Simulation summary

Task: estimate the WC result for Cu2GaScO4 (P-3m1, #164) (remark: doubtful: it includes the strain energy of another functional's geometry).
Answer: enthalpy of formation -1.87 eV/atom

Task: estimate the PBE+D3 result for ordered CdSe0.2Te0.8 (R3m, #160).
Answer: enthalpy of formation -0.39 eV/atom

Task: estimate the DFT-LDA result for TiSi2C3 (P3m1, #156).
Answer: enthalpy of formation -0.12 eV/atom

Task: estimate the PET-OMat-S (machine-learned potential) result for TaRuCoPt (P4mm, #99).
Answer: enthalpy of formation -0.17 eV/atom

Q: What does GGA-PBEsol give for AgHgClBr (P3m1)?
A: The enthalpy of formation is -0.23 eV/atom.

Q: What does GGA-PBEsol give for PbCP2H5I3 (Amm2, #38) (remark: doubtful: it includes the strain energy of another functional's geometry)?
A: The enthalpy of formation is -0.02 eV/atom.

Task: estimate the RPBE result for ScGaAl2O6 (Cm, #8) (remark: doubtful: it includes the strain energy of another functional's geometry).
Answer: enthalpy of formation -2.61 eV/atom

Q: What does MACE-MPA-0 (machine-learned potential) give for ScAsSe2Te2 (P-6m2, #187) (remark: doubtful: it includes the strain energy of another functional's geometry)?
A: The enthalpy of formation is -0.55 eV/atom.

Q: What does GGA-PBE give for Fe3Al3Se4O4 (R3m, #160)?
A: The enthalpy of formation is -0.94 eV/atom.

Task: estimate the r²SCAN+rVV10 result for TeMo3O12 (Pm, #6).
Answer: enthalpy of formation -1.70 eV/atom

Q: What does GGA-PBEsol give for RhCuAl2 (C2/m, #12)?
A: The enthalpy of formation is -0.45 eV/atom.

Q: What does r²SCAN+rVV10 give for TiMoSe4 (P-6m2, #187) (remark: doubtful: it includes the strain energy of another functional's geometry)?
A: The enthalpy of formation is -0.93 eV/atom.

Q: What does PET-OMat-S (machine-learned potential) give for La2RhZn (P4/mmm, #123)?
A: The enthalpy of formation is -0.48 eV/atom.

Task: estimate the GGA-PBE result for ReMn9Ru3B (P63/mmc, #194).
Answer: enthalpy of formation 0.27 eV/atom

Q: What does GGA-PBE give for B2 nickel monosilicide?
A: The enthalpy of formation is -0.24 eV/atom.
Measurements on NiSi (Pnma) find a formation enthalpy of -89.6 kJ/mol (298 K).

Q: What does GGA-PBEsol give for Ga3AlAs2Sb2 (Pmm2, #25)?
A: The enthalpy of formation is -0.19 eV/atom.

Q: What does vdW-DF-C09 give for AgSbCl4 (P-1, #2)?
A: The enthalpy of formation is -0.76 eV/atom.

Q: What does DFT-LDA give for ZnSnO2 (P4mm, #99)?
A: The enthalpy of formation is -1.42 eV/atom.

Task: estimate the rev-vdW-DF2 result for NbNiSi (F-43m, #216) (remark: doubtful: it includes the strain energy of another functional's geometry).
Answer: enthalpy of formation -0.35 eV/atom

Task: estimate the PBE+D3(BJ) result for chalcopyrite lithium indium sulfide (remark: doubtful: it includes the strain energy of another functional's geometry).
Answer: enthalpy of formation -1.05 eV/atom

Task: estimate the r2SCAN meta-GGA result for Ir2CoPtAl4 (Cmmm, #65).
Answer: enthalpy of formation -0.94 eV/atom

Task: estimate the DFT-LDA result for hexagonal GST147 (remark: doubtful: it includes the strain energy of another functional's geometry).
Answer: enthalpy of formation -0.10 eV/atom
When it is measured, the formation enthalpy is -135.32 kJ/mol (layered tetradymite-like, 298 K, silver-saturated, extrapolated from 455-505 K, EMF of galvanic cells).

Q: What does PBE+D3(BJ) give for lanthanum(III) oxide (Pbcn, #60) (remark: doubtful: it includes the strain energy of another functional's geometry)?
A: The enthalpy of formation is -3.37 eV/atom.
In experiments on La2O3 (hexagonal, P-3m1), the formation enthalpy is -428.7 kcal/mol (298.15 K).

Task: estimate the DFT-LDA result for TaNbW2Se8 (P-6m2).
Answer: enthalpy of formation -0.72 eV/atom

Task: estimate the GGA-PBE result for CoAgAl2 (P4/mmm).
Answer: enthalpy of formation -0.33 eV/atom

Task: estimate the GGA-PBEsol result for ScCN (C2/m, #12).
Answer: enthalpy of formation -0.58 eV/atom

Q: What does r²SCAN+rVV10 give for Ba2TiSi2O8 (P4bm, #100) (remark: doubtful: it includes the strain energy of another functional's geometry)?
A: The enthalpy of formation is -3.36 eV/atom.

Q: What does PET-OMat-S+D3(BJ) (machine-learned potential) give for Sr3AsCl3 (Pm-3m, #221)?
A: The enthalpy of formation is -2.23 eV/atom.

Q: What does PET-OMat-S (machine-learned potential) give for Ir3Co2Al5 (C2/m, #12)?
A: The enthalpy of formation is -0.81 eV/atom.

Q: What does GGA-PBE give for MgCdGe2O6 (R3)?
A: The enthalpy of formation is -1.74 eV/atom.

Task: estimate the r2SCAN meta-GGA result for AgInPBr (P2/m, #10).
Answer: enthalpy of formation -0.28 eV/atom

Task: estimate the PET-MAD-S 1.6 (machine-learned potential) result for TiNbAlC (P-3m1, #164) (P-3m1 order with 17% unlike pairs).
Answer: enthalpy of formation -0.74 eV/atom